Computed values

- Al4 B4 O14 Pb1 Sr1 in R-3, No. 148: r2SCAN computed band gap 5.10 eV